Computed values

Crystal, Space group, Theory, Result
ThCr2Si2-type Co2SrSi2, I4/mmm, r2SCAN, resistivity times mean free path along worst axis 21.1 ×10⁻¹⁶ Ω m²
MoNaK2F6, Fm-3m, r2SCAN+U, site moments (Mo) 1.72 μB; site moments (F) 0.04 μB
Ba5B3O9Cl, C222_1, r2SCAN, nearest neighbours (B–O) 1.38 Å; nearest neighbours (Ba–O) 2.58 Å; nearest neighbours (Ba–Cl) 3.07 Å
GaZnAu3, P2_1/m, r2SCAN, volume 17.3 Å³ per atom
Mn4SiAsP2, Pmm2, r2SCAN, nearest neighbours (Mn–P) 2.36 Å; nearest neighbours (Mn–Si) 2.51 Å; nearest neighbours (Mn–As) 2.54 Å
Pt2SrB, P6_222, r2SCAN, bulk modulus 123 GPa
CuZrSiAs, P4/nmm, r2SCAN, unscreened plasma energy of free electrons 3.32 eV; least unscreened plasma energy over polarisations 2.08 eV; lowest plasmon 18.37 eV; sunlight absorbed by an opaque piece 50 %; daylight through a 10 nm film 23 %; width of hyperbolic range 0.00 eV
EuInAs, P4/nmm, r2SCAN+rVV10, energy of formation -1.01 eV per atom
V3Zr2Si4, P2_1/c, r2SCAN, elastic constant (C44) 117 GPa; elastic constant (C55) 116 GPa; elastic constant (C66) 144 GPa; elastic constant (C15) -6.4 GPa; elastic constant (C25) -3.4 GPa; elastic constant (C35) 3.2 GPa
V3K3O8, P-3m1, HSE06, calculated least direct gap 2.84 eV
ZrTi2Ni4As4, Pm, r2SCAN, elastic constant (C11) 219 GPa; elastic constant (C12) 101 GPa; elastic constant (C13) 96.2 GPa; elastic constant (C22) 233 GPa; elastic constant (C23) 109 GPa; elastic constant (C33) 275 GPa
Ni7YO12, Im-3, r2SCAN+U, permittivity at 633 nm (ε1) 1.2; permittivity at 633 nm (ε2) 6.1
Cd3LaP3, P6_3/mmc, r2SCAN, mean Bader basin volume (La) 21.6 Å³; mean Bader basin volume (Cd) 21.7 Å³; mean Bader basin volume (P) 28.0 Å³
Pb3CuZr5, P6_3/mcm, r2SCAN, resistivity times mean free path along worst axis 45.5 ×10⁻¹⁶ Ω m²
InHf, P2/m, r2SCAN, nearest neighbours (Hf–Hf) 3.04 Å; nearest neighbours (Hf–In) 3.06 Å
heterosite iron(III) phosphate, -, r2SCAN+U, bulk over shear modulus 1.15; longitudinal sound speed 6.00 km/s; transverse sound speed 3.81 km/s; mean sound speed 4.19 km/s; Debye temperature 553 K; minimum lattice thermal conductivity 1.5 W/(m K)